Simulation summary

Ta2Mo3 in R-3m
functional: LDA (VWN)
electronic DOS in a window of about ±0.2 eV centered on the Fermi energy: 0.494 states/eV per atom

CoPd2Si6 in P-3m1, no. 164
functional: DFT (LDA)
electronic DOS in a window of about ±0.2 eV centered on the Fermi energy: 0.202 states/eV per atom

ScIn3 in I4/mmm, no. 139, lattice fixed to that of YIn3
functional: mBEEF
electronic DOS in a window of about ±0.2 eV centered on the Fermi energy: 0.560 states/eV per atom
mean Fermi velocity ⟨vF⟩: 7.133 10⁵ m/s

CaNiSi2 in R-3m, no. 166
functional: HISS
electronic DOS in a window of about ±0.2 eV centered on the Fermi energy: 0.217 states/eV per atom
mean Fermi velocity ⟨vF⟩: 8.752 10⁵ m/s

NiCuAl2 in I-4m2, no. 119
functional: DFT-HSE06
electronic DOS in a window of about ±0.2 eV centered on the Fermi energy: 0.263 states/eV per atom
mean Fermi velocity ⟨vF⟩: 8.839 10⁵ m/s
elastic stiffness constant C11: 166.0 GPa
elastic stiffness constant C12: 171.9 GPa
elastic stiffness constant C13: 94.49 GPa
elastic stiffness constant C33: 225.0 GPa

Mg3Cu2ZnSi2 in P3m1
functional: r2SCAN+rVV10
electronic DOS in a window of about ±0.2 eV centered on the Fermi energy: 0.249 states/eV per atom

ordered Ga0.25Al0.75 in C2/m, no. 12
functional: DFT-r2SCAN
electronic DOS in a window of about ±0.2 eV centered on the Fermi energy: 0.370 states/eV per atom
mean Fermi velocity ⟨vF⟩: 12.78 10⁵ m/s
directionally averaged bare plasma frequency: 11.86 eV
mean ρ0 × λ over crystal directions: 5.546 10⁻¹⁶ Ω m²

Mn3Si in Fm-3m, -1.2% uniaxial strain along [001]
functional: DFT-PBEsol
remark: doubtful
electronic DOS in a window of about ±0.2 eV centered on the Fermi energy: 1.006 states/eV per atom
mean Fermi velocity ⟨vF⟩: 1.789 10⁵ m/s
spin polarization P close to the Fermi level: 70.87 %
largest atomic spin magnetic moment: 2.184 μB
energy relative to the unstrained structure: 0.980 meV atom⁻¹
applied uniaxial stress (σ > 0 for tension): -2.342 GPa
experimental value: unstrained Mn3Si (D0_3, Fm-3m): ordered moment 1.72 μB (for Mn, 4.2 K, C site)

HfCoP in P-6m2, no. 187
functional: LDA (VWN)
electronic DOS in a window of about ±0.2 eV centered on the Fermi energy: 0.571 states/eV per atom
mean Fermi velocity ⟨vF⟩: 3.855 10⁵ m/s

VCr2 in Fd-3m, no. 227
functional: DFT-r2SCAN
electronic DOS in a window of about ±0.2 eV centered on the Fermi energy: 1.224 states/eV per atom

TiPtNiZn in I-4m2, -1.5% uniaxial strain along [100]
functional: MGGAC
remark: doubtful: the average over energy may be far from the value at the Fermi level itself, and can even change the other way
electronic DOS in a window of about ±0.2 eV centered on the Fermi energy: 0.492 states/eV per atom

AuZnIn2 in P63/mmc, no. 194
functional: OFR2
electronic DOS in a window of about ±0.2 eV centered on the Fermi energy: 0.349 states/eV per atom

HfZrCS in P63mc, no. 186
functional: LDA+SOC
electronic DOS in a window of about ±0.2 eV centered on the Fermi energy: 0.200 states/eV per atom

Hf3C2N in P-3m1, no. 164
functional: DFT-HSE06
electronic DOS in a window of about ±0.2 eV centered on the Fermi energy: 0.127 states/eV per atom

YAu in Cmcm, no. 63
functional: DFT-HSE06
electronic DOS in a window of about ±0.2 eV centered on the Fermi energy: 0.640 states/eV per atom
mean Fermi velocity ⟨vF⟩: 4.067 10⁵ m/s

SrPtAs in P63/mmc, no. 194
functional: HSE12s
electronic DOS in a window of about ±0.2 eV centered on the Fermi energy: 0.561 states/eV per atom

CsN2 in I4/mmm, on the lattice of CsO2
functional: rev-vdW-DF2
electronic DOS in a window of about ±0.2 eV centered on the Fermi energy: 0.593 states/eV per atom
mean Fermi velocity ⟨vF⟩: 4.112 10⁵ m/s

Ti4PdHg in P4/mmm, no. 123
functional: DFT-HSE06
electronic DOS in a window of about ±0.2 eV centered on the Fermi energy: 0.489 states/eV per atom

ordered Ta0.5Nb0.5Mo4 in Cmmm, no. 65, (001) plane strained biaxially by +2%, remaining dimensions unchanged
functional: r2SCAN+SOC
remark: doubtful
electronic DOS in a window of about ±0.2 eV centered on the Fermi energy: 0.455 states/eV per atom

Nb5Mo in Cmmm, no. 65, under uniaxial strain of -1.2% in the [010] direction
functional: r2SCAN+SOC
electronic DOS in a window of about ±0.2 eV centered on the Fermi energy: 1.217 states/eV per atom

Ag3In2Ge in P6/mmm
functional: DFT-PBEsol
electronic DOS in a window of about ±0.2 eV centered on the Fermi energy: 0.438 states/eV per atom

PbGe in C2/m, no. 12, at a pressure of 2 GPa
functional: DFT (LDA)
electronic DOS in a window of about ±0.2 eV centered on the Fermi energy: 0.083 states/eV per atom

Mn3Ga2Al in Cmmm, no. 65
functional: mBEEF
electronic DOS in a window of about ±0.2 eV centered on the Fermi energy: 0.467 states/eV per atom
spin polarization P close to the Fermi level: -36.09 %
largest atomic spin magnetic moment: 2.932 μB

cubic zirconium nitride
functional: LAK
electronic DOS in a window of about ±0.2 eV centered on the Fermi energy: 0.334 states/eV per atom
mean Fermi velocity ⟨vF⟩: 10.21 10⁵ m/s

Mn3Al in Fm-3m, no. 225
functional: DFT-r2SCAN
remark: not the ground state; doubtful
electronic DOS in a window of about ±0.2 eV centered on the Fermi energy: 0.499 states/eV per atom
spin polarization P close to the Fermi level: 38.73 %
largest atomic spin magnetic moment: 3.407 μB

AgPt7Ge2 in Cm, no. 8
functional: optB86b-vdW
remark: doubtful
electronic DOS in a window of about ±0.2 eV centered on the Fermi energy: 0.523 states/eV per atom

ScRhNiIn in F-43m, no. 216
functional: mBEEF
electronic DOS in a window of about ±0.2 eV centered on the Fermi energy: 0.748 states/eV per atom
mean Fermi velocity ⟨vF⟩: 4.108 10⁵ m/s

scandium monoselenide in P63mc, no. 186
functional: rSCAN
electronic DOS in a window of about ±0.2 eV centered on the Fermi energy: 1.668 states/eV per atom
mean Fermi velocity ⟨vF⟩: 1.437 10⁵ m/s
relative total energy (P63/mmc phase taken as zero): 448.1 meV atom⁻¹

L12 titanium trialuminide
functional: SCAN+rVV10
electronic DOS in a window of about ±0.2 eV centered on the Fermi energy: 0.558 states/eV per atom
mean Fermi velocity ⟨vF⟩: 5.272 10⁵ m/s

Cu3Ni in P63/mmc, no. 194, lattice fixed to that of Cu3Al
functional: HISS+SOC
electronic DOS in a window of about ±0.2 eV centered on the Fermi energy: 0.268 states/eV per atom

CoPd7 in Fm-3m
functional: DFT (LDA)
electronic DOS in a window of about ±0.2 eV centered on the Fermi energy: 1.686 states/eV per atom
spin polarization P close to the Fermi level: -36.99 %
largest atomic spin magnetic moment: 2.047 μB

Ba3Si5 in P-62m, no. 189
functional: DFT (LDA)
electronic DOS in a window of about ±0.2 eV centered on the Fermi energy: 0.357 states/eV per atom